With r²SCAN, we obtain for the (11-20) surface of MgMnMo2N4 (space group P-3m1) (4.3 Å film) a density of states within about 0.2 eV of the Fermi energy of 0.442 states/eV per atom, a spin polarisation of the electronic states near the Fermi level of 24.92 % and a maximum site-projected spin moment of 2.787 μB.
Calculations on GaAl4P5(100) surface (space group I-4m2) (5.8 Å slab) with revPBE+D3(BJ) yield a calculated bandgap of 0.49 eV.
With PET-OMAD-S (machine-learned potential), we obtain for the (100) surface of PbSiGe2 (space group Pmn21) (8.4 Å film) a specific surface energy of 0.81 J m⁻².
With PET-OMat-S (machine-learned potential), we obtain for antimony incorporated on the selenium sublattice (Sb_Se) in WVS2Se2 (space group P-6m2) (substitution level 1/8) (remark: doubtful: it includes the strain energy of another functional's geometry) a substitutional energy of 1.65 eV.
With GGA-PBE, we obtain for InGaO3(0001) surface (space group R-3) (19.1 Å slab) a valence band maximum below the vacuum level of 6.16 eV.
Calculations on Cu3TaSe3S (space group R3m) with LDA (remark: doubtful: it includes the strain energy of another functional's geometry) yield a mixing enthalpy with respect to P-43m Cu3TaSe4 and P-43m Cu3TaS4 of -4.279 meV/atom.
Calculations on a neutral hafnium vacancy (VHf) (site 2 of 2) in Hf2N2ClBr (space group R3m) (24-atom host supercell) with PBE+D3(BJ) yield an average outward breathing displacement of the defect's nearest neighbours of 0.145 angstrom and a maximum host-atom displacement Δr_max of 0.168 angstrom.
With PW91, we obtain for a (110) film of GaP (about 12 Å thick, with As for the outermost P) an electron affinity (EA) of 3.84 eV.
Measurements on ZrSSe (P-3m1) find a band gap of 1.46 eV (single crystal, n-type, approximate). Calculations on ZrSSe (space group P1) with rVV10 yield a calculated max. energy gap near EF of 0.544 eV and a calculated E_LUMO − E_HOMO of 0.544 eV.
Calculations on CaFI(11-20) surface (space group P6_3/mmc) (5.5 Å slab) with GGA-PBE yield a calculated direct band gap of 3.856 eV.
With optB88-vdW, we obtain for delafossite AgInO2(11-20) surface (space group R-3m) (8.2 Å slab) a valence band maximum below the vacuum level of 5.27 eV.
Calculations on ZnGeO2 (space group Pm) with GGA-PBEsol yield an isotropic shear modulus μ (Hill approximation) of 17.86 GPa, a Young's modulus (Voigt–Reuss–Hill average) of 44.88 GPa, a max. Γ phonon freq. (computed cell) of 611.5 cm-1, a ν (Hill average) of 0.256, a polycrystalline longitudinal sound velocity of 3.310 km s⁻¹ and a transverse acoustic velocity vT in polycrystalline form of 1.895 km s⁻¹.
Calculations on SiC (space group I-4m2) (with +0.5% equibiaxial strain applied parallel to (001)) with GGA-PBE yield an a-axis length of 3.112 angstrom and a lattice parameter c of 4.376 angstrom.
With GGA-PBE, we obtain for the (110) surface of β-brass (CuZn) (space group Pm-3m) (8.4 Å slab) a work function φ of 4.56 eV.
Calculations on Ga2PSb(100) surface (space group Pmn2_1) (4.1 Å slab) with GGA-PBEsol yield a valence band maximum below the vacuum level of 5.42 eV.
Calculations on Ge2SbAsTe5 (space group P3m1) with rev-vdW-DF2 yield an a-axis length of 4.213 angstrom and a lattice parameter c of 16.88 angstrom.
With r²SCAN, we obtain for Al5N2P2As(11-20) surface (space group R3m) (3.6 Å slab) an electron affinity (EA) of 3.49 eV.
With GGA-PBEsol, we obtain for vanadium incorporated on the titanium sublattice in orthorhombic perovskite BaTiO3 (substitution level 1/6) an a-axis length of 3.966 angstrom, a unit cell dimension b of 5.652 angstrom, a lattice parameter c of 5.660 angstrom, an average of the 6 shortest interatomic distances from the doping site of 1.964 angstrom and a ΔV/V (per-atom volumes) of -1.245 %.
Calculations on InB3P2Sb2(11-20) surface (space group R3m) (7.4 Å slab) with PBE+D3(BJ) yield an electron affinity (EA) of 4.25 eV.
With GGA-PBEsol, we obtain for FePt(11-20) surface (space group R-3m) (4.0 Å slab) an average nearest-neighbor distance ⟨dNN⟩ of 2.516 angstrom, a separation of the film's two opposite outermost atomic planes of 2.619 angstrom and a min. internuclear distance of 2.338 angstrom.
Calculations on SiGe (space group R-3m) with GGA-PBE yield an a-axis length of 3.971 angstrom and a lattice parameter c of 19.42 angstrom.
Calculations on CoNiCu2 (space group I-4m2) with SevenNet-0 (machine-learned potential) (remark: without LO-TO splitting) yield a highest phonon wavenumber at q = 0 (without LO–TO splitting) of 232 cm-1.
Calculations on a neutral zirconium vacancy (VZr) (site 2 of 2) in HfZr2Ti2N5 (space group Cm) (30-atom host supercell, chemical potentials taken from the elemental phases) with r²SCAN yield an E_form of 2.45 eV.
Calculations on In3PSb2(010) surface (space group Imm2) (13.4 Å slab) with SevenNet-0 (machine-learned potential) yield a specific surface energy of 0.28 J m⁻².
With GGA-PBE, we obtain for a (110) slab of SrAg2 (~8 Å thick, outermost Ag replaced by Al) a work function φ of 3.25 eV.
Calculations on GaAl2Sb2As(100) surface (space group Imm2) (6.4 Å slab) with PBE+D3 yield a valence band maximum below the vacuum level of 4.88 eV.
Calculations on GaAl2P3(11-20) surface (space group P3m1) (7.7 Å slab) with GGA-PBE yield an electron affinity (EA) of 4.31 eV.
With PBE+D3(BJ), we obtain for gallium incorporated on the silicon sublattice (GaSi) in ZnAl2SiO6 (space group P-3m1) (substitution level 1/4) a substitutional energy of 1.18 eV.
Calculations on the (11-20) surface of KBiS2 (space group R-3m) (10.4 Å film) with PBEsol+D3(BJ) (remark: doubtful: it includes the strain energy of another functional's geometry) yield a specific surface energy of 0.80 J m⁻².
With LDA, we obtain for Zn2SSe (space group P63mc) a calculated max. energy gap near EF of 1.313 eV and a calculated E_LUMO − E_HOMO of 1.313 eV.
In experiments on bulk SrS (NaCl type, Fm-3m), the smallest direct gap is 4.83 eV (single crystal, 2 K, direct gap at X point). With HSEsol, we obtain for B1 SrS(001) surface (14.8 Å slab) a calculated direct band gap of 3.238 eV.
In experiments on BeO (P63mc), the electron affinity is 1.5 eV. Calculations on the (10-10) surface of wurtzite BeO (space group P63mc) (7.0 Å film) with PBE0@PBE yield an electron affinity (EA) of 0.81 eV.